OsRuAl$_4$ (space group #26) was studied in PET-OMat-S (machine-learned potential), where its formation enthalpy equals -0.54 eV/atom. Within r²SCAN+D3(BJ)-ATM, the TiPd$_2$Sn (100) surface (space group #139) (film thickness 6.4 Å) is found to have an electron work function of 4.43 eV.